formula & symmetry & case & functional & remark & result \\
\hline
orthorhombic TaPt2 & Cmcm & +1.5% uniaxial strain along [100], other dimensions held & r²SCAN & - & density of states within about 0.2 eV of the Fermi energy 0.361 states/eV per atom; ΔE vs. the undeformed cell 4.962 meV/atom; σ_uniaxial (tensile > 0) 6.425 GPa \\
tetragonal Ta2AuMg & P4/mmm & - & GGA-PBEsol & - & density of states within about 0.2 eV of the Fermi energy 0.798 states/eV per atom; mean carrier speed at the Fermi energy 4.370 10⁵ m/s; G_VRH 41.14 GPa; Young's modulus (Voigt–Reuss–Hill average) 112.2 GPa; C11 259.5 GPa; C12 72.96 GPa \\
orthorhombic TaNb2N & Cmmm & - & GGA-PBEsol & - & density of states within about 0.2 eV of the Fermi energy 0.637 states/eV per atom; mean carrier speed at the Fermi energy 3.880 10⁵ m/s \\
TiCuGaAl & Pmmm & on the lattice of HfCuGaAl & SCAN & - & density of states within about 0.2 eV of the Fermi energy 0.462 states/eV per atom; mean carrier speed at the Fermi energy 4.690 10⁵ m/s \\
orthorhombic Ca3In2Al & Cmmm & - & DFT-LDA & - & density of states within about 0.2 eV of the Fermi energy 0.453 states/eV per atom \\
rhombohedral Au2CuPd2Sn & R3m & on the lattice of Au2CuIn2Sn & SOGGA & doubtful: a control may not isolate what it is meant to, or may not be quite as described & density of states within about 0.2 eV of the Fermi energy 0.458 states/eV per atom \\
tetragonal NiCu2 & I4/mmm & -2.4% uniaxial strain along [110], other dimensions held & HSE & - & density of states within about 0.2 eV of the Fermi energy 0.352 states/eV per atom; mean carrier speed at the Fermi energy 8.473 10⁵ m/s; ΔE vs. the undeformed cell 4.064 meV/atom; σ_uniaxial (tensile > 0) -4.909 GPa \\
Si3C & P-3m1 & +3% uniaxial strain along [11-20] & HSE12s & - & density of states within about 0.2 eV of the Fermi energy 0.103 states/eV per atom; ΔE vs. the undeformed cell 7.154 meV/atom; σ_uniaxial (tensile > 0) 5.468 GPa \\
ZrHf3C4 & Pmmm & on the lattice of ZrNb3C4 & OFR2 & - & density of states within about 0.2 eV of the Fermi energy 0.130 states/eV per atom \\
hexagonal RbZnBi & P-6m2 & - & TASK & - & density of states within about 0.2 eV of the Fermi energy 0.043 states/eV per atom \\
trigonal Y3SbBi2 & P-3m1 & - & GGA-PBEsol & - & density of states within about 0.2 eV of the Fermi energy 0.156 states/eV per atom \\
cubic ScCu3 & Fm-3m & on the lattice of ScZn3 & DFT-LDA & - & density of states within about 0.2 eV of the Fermi energy 0.670 states/eV per atom; mean carrier speed at the Fermi energy 5.049 10⁵ m/s \\
tetragonal K2MoCl4Br2 & I4/mmm & - & r²SCAN+SOC & - & density of states within about 0.2 eV of the Fermi energy 0.199 states/eV per atom; maximum site-projected spin moment 1.696 μ_B; maximum on-site orbital magnetic moment (absolute value) 0.020 μ_B \\
trigonal CaCoPtO6 & P312 & - & GGA-PBEsol & - & density of states within about 0.2 eV of the Fermi energy 0.546 states/eV per atom; spin polarization P close to the Fermi level -38.16 %; G_VRH 48.66 GPa; Young's modulus (Voigt–Reuss–Hill average) 127.6 GPa; C11 234.4 GPa; C12 121.2 GPa \\
rock-salt InAs & Fm-3m & +2% biaxial strain in the (001) plane, other dimensions held & HSE & - & density of states within about 0.2 eV of the Fermi energy 0.517 states/eV per atom; mean carrier speed at the Fermi energy 8.586 10⁵ m/s; ΔE vs. the undeformed cell 9.899 meV/atom; average in-plane stress (tensile positive) 3.282 GPa \\
cubic Mn6AlGaN2 & Fm-3m & - & GGA-PBEsol & - & density of states within about 0.2 eV of the Fermi energy 0.652 states/eV per atom; spin polarization P close to the Fermi level -28.81 %; G_VRH 155.5 GPa; Young's modulus (Voigt–Reuss–Hill average) 389.3 GPa; C11 521.7 GPa; C12 130.4 GPa \\